Simulation summary

Q: What does RPBE on r²SCAN geometries give for a niobium dopant on an iridium site (NbIr) in cubic intermetallic IrAl (space group No. 221) (remark: not checked against measurements)?
A: The Nb impurity formation energy, referenced to bulk Nb and bulk Ir is 2.07 eV.

Q: What does optB86b-vdW on r²SCAN geometries give for interstitial Ni in NbC (space group Fm-3m) (remark: not checked against measurements)?
A: The heat of solution of Ni from bulk nickel is 3.86 eV.

Q: What does rev-vdW-DF2 on r²SCAN+rVV10 geometries give for one N2 molecule in Hf2Si2O5N2 (amorphous) (deepest energy well in a single cell, centered 3.06 Å from the closest atom of the undisturbed matrix, with a closest contact of 2.63 Å between N and Hf) (remark: not checked against measurements; a learned potential made the glass)?
A: The energy of solution from the gas phase (negative if energetically favourable) is -0.48 eV.

Task: estimate the r²SCAN on r²SCAN+rVV10 geometries result for one triplet O2 molecule in SnO2 (amorphous) (most favorable site in one cell, center to nearest glass atom 1.83 Å before insertion, shortest contact after insertion 2.38 Å for O–O) (remark: not checked against measurements; a learned potential made the glass; the search can miss sites where the gas takes an electron or reacts).
Answer: energy of solution from the gas phase (negative if energetically favourable) 2.00 eV

Q: What does r²SCAN give for an iron dopant on a carbon site (FeC) in orthorhombic molybdenum hemicarbide (space group No. 60) (remark: not checked against measurements)?
A: The solution energy of Fe relative to bulk Fe and diamond is 4.40 eV.

Q: What does r²SCAN give for Pt on Zr's site in ZrSi2 (space group Cmcm) (remark: not checked against measurements)?
A: The Pt impurity formation energy, referenced to bulk Pt and bulk Zr is 2.45 eV.

Task: estimate the optB86b-vdW on r²SCAN geometries result for an indium dopant on a tantalum site (InTa) in hexagonal tantalum diboride (space group No. 191) (remark: not checked against measurements).
Answer: In impurity formation energy, referenced to bulk In and bulk Ta 5.41 eV

Task: estimate the HSE06 on r²SCAN geometries result for an Rh atom dissolved interstitially in amorphous GeO2 (q = +3 e, Fermi level in mid-gap, arithmetic mean over the global-minimum sites of the cells) (remark: not checked against measurements; a learned potential made the glass).
Answer: dissolution energy with respect to a free Rh atom -1.26 eV